DFT results

- orthorhombic Ba$_{2}$OI$_{2}$ (Ibam): r2SCAN+rVV10 formation energy -2.5 eV per atom
- tetragonal Cd$_{5}$OS$_{4}$ (I-4m2): r2SCAN meta-GGA formation energy -0.9 eV per atom
- tetragonal MgSrSbF (P4/nmm): r2SCAN meta-GGA formation energy -2.2 eV per atom
- monoclinic ScLiAs$_{2}$O$_{7}$ (C2): r2SCAN meta-GGA formation energy -2.1 eV per atom
- tetragonal V$_{3}$Rb$_{2}$O$_{8}$ (P4bm): r2SCAN+U formation energy -2.5 eV per atom
- monoclinic InB$_{5}$O$_{10}$H$_{2}$ (C2): r2SCAN meta-GGA formation energy -2.2 eV per atom
- tetragonal ordered Ta$_{1.8}$Nb$_{0.2}$O$_{5}$ (I-4): r2SCAN meta-GGA formation energy -3.1 eV per atom
- rhombohedral NaSr$_{3}$Be$_{3}$B$_{3}$O$_{9}$F$_{4}$ (R3m): r2SCAN meta-GGA formation energy -3.2 eV per atom
- trigonal TiMn$_{2}$O$_{6}$ (P-31m): r2SCAN+U formation energy -2.3 eV per atom
- tetragonal TaHfN (P4/nmm): r2SCAN meta-GGA formation energy -1.2 eV per atom
- hexagonal WSe$_{2}$ (P6$_{3}$mc): r2SCAN+rVV10 formation energy -0.6 eV per atom; vs measured: WSe2 (P63/mmc): formation enthalpy = -185.3 kJ/mol, or -0.6402 eV/atom (298 K)
- orthorhombic ScTeS (Cmcm): r2SCAN+rVV10 formation energy -1.5 eV per atom